We ran r²SCAN+SOC on Zr₄Ag₄AlGa₃ (space group Imm2, no. 44) (remark: doubtful: it includes the strain energy of another functional's geometry) and found that its enthalpy of mixing ΔH_mix from the P6̄m2 end members ZrAgAl and ZrAgGa is -0.444 meV per atom.